Simulation summary

## elementary step cyclo[C(CHCH3)CCHCHCH]* + O* -> cyclo[C(CHCH2)CCHCHCH]* + OH* on the Ru(10-15) surface
r²SCAN+rVV10//rev-vdW-DF2 results
remark: not checked against measurements
ΔE of reaction with adsorbates at infinite separation: -0.31 eV

## clean Mo(110) surface, reaction [CH3O3S]* + MoO2Cl2 → Cl* + [CH3O3S]MoO2Cl* at a full inhibitor layer of methanesulfonic acid (bound by MeSO3H → CH3SO3* + ½ H2; 5.9 per nm²), slab cell with a surface area of 1.54 nm²
r²SCAN+rVV10 results
remark: not checked against measurements; a product has no bond to the surface, and might desorb
reaction energy from the separated reactants to the adsorbed products: -0.28 eV